Simulation summary

compound	space group	expt.	theory	result
TaPt5Si	P4/mmm	-	r2SCAN	crystal density 18.09 g/cm³; energy relative to competing phases 29 meV per atom; cohesive energy per atom 6.60 eV per atom; total density of states (TDOS) at E$_{F}$ 0.61 per eV per atom
WO$_{2}$Cl$_{2}$	#26	WO2Cl2 (orthorhombic): density 4.67 g/cm³ (298 K)	r2SCAN+D4	crystal density 4.01 g/cm³
Zr$_{2}$Ga	#140	-	r2SCAN	crystal density 6.86 g/cm³; energy relative to competing phases -13 meV per atom; cohesive energy per atom 5.27 eV per atom; total density of states (TDOS) at E$_{F}$ 0.85 per eV per atom
ErScIr2Ga4	Amm2	-	r2SCAN	crystal density 10.52 g/cm³; energy relative to competing phases 38 meV per atom; total density of states (TDOS) at E$_{F}$ 0.55 per eV per atom
AgSb$_{2}$Te$_{4}$	#160	-	r2SCAN+rVV10	crystal density 6.96 g/cm³; cohesive energy per atom 2.73 eV per atom; total density of states (TDOS) at E$_{F}$ 0.557 per eV per atom
Li2VO2	P-3m1	-	r2SCAN	crystal density 3.73 g/cm³; energy relative to competing phases 100 meV per atom; cohesive energy per atom 4.77 eV per atom
SrAgBi	#194	-	r2SCAN+rVV10	crystal density 7.58 g/cm³; energy relative to competing phases -33 meV per atom; cohesive energy per atom 3.27 eV per atom; total density of states (TDOS) at E$_{F}$ 0.01 per eV per atom
Tl2S	P-3m1	Tl2S (R-3): density 8 g/cm³ (288 to 298 K)	HSE06+D3	crystal density 8.43 g/cm³; energy relative to competing phases 18 meV per atom
Lu$_{2}$Pt$_{2}$Cu	#127	-	r2SCAN	crystal density 13.63 g/cm³; energy relative to competing phases 142 meV per atom; cohesive energy per atom 5.75 eV per atom; total density of states (TDOS) at E$_{F}$ 0.43 per eV per atom
Bi$_{2}$Pd$_{2}$Pt$_{7}$Te$_{6}$	#8	-	r2SCAN+rVV10	crystal density 11.92 g/cm³; energy relative to competing phases 30 meV per atom; cohesive energy per atom 4.54 eV per atom; total density of states (TDOS) at E$_{F}$ 0.44 per eV per atom
CuAl2-type Ta$_{2}$Ni	-	-	r2SCAN	crystal density 15.06 g/cm³; energy relative to competing phases -60 meV per atom; cohesive energy per atom 7.11 eV per atom; total density of states (TDOS) at E$_{F}$ 0.85 per eV per atom
L12 CrCo3	Pm-3m	-	PBE	crystal density 8.74 g/cm³; energy relative to competing phases 33 meV per atom; cohesive energy per atom 4.77 eV per atom; total density of states (TDOS) at E$_{F}$ 0.96 per eV per atom